DFT results

magnesium selenide (I-43m)
functional: GW (G0W0 from HSE06)
calculated electronic band gap: 5.00 eV
expt.: MgSe (zinc blende, F-43m): band gap = 4.05 eV (300 K)

ZrSnF6 (Cmme)
functional: r2SCAN+rVV10
calculated electronic band gap: 4.54 eV

Si2O3(OH)2·2H2O (Cc)
functional: DD-r2SCANH
calculated electronic band gap: 11.01 eV

wurtzite-stannite copper zinc germanium sulfide (Pmn21)
functional: HSE06
calculated electronic band gap: 1.78 eV
expt.: band gap = 2.1 eV (orthorhombic)